Computed values

According to HSE, Au on Si's site near the interface of pseudomorphic Si0.75Ge0.25 on Si(001) (2.0 Å into the Si from interface 1, at a site bonded to 4 Si) (remark: one site in one model) has a position of the vertical +1 → 0 level above the top of the valence band of Si0.75Ge0.25 of 0.15 eV, a structural relaxation energy after vertical charging, q = +1 to q = 0 of 0.10 eV, a position of the vertical 0 → +1 level above the top of the valence band of Si0.75Ge0.25 of -0.04 eV, a structural relaxation energy after vertical charging, q = 0 to q = +1 of 0.09 eV and a ΔQ (+1/0) of 2.0 amu^½ Å.